Calculated properties

Q: What does r2SCAN give for a W-on-Ga substitution (W_Ga) in indium gallium zinc oxide (ZnInGaO4) (space group R3m) (remark: the spin is unsure)?
A: The no. of unpaired electrons for defect charge +3 is 0.0, the no. of unpaired electrons for defect charge +2 is 1 and the W local moment for q = +2 (PAW sphere) is 0.81 Bohr magnetons.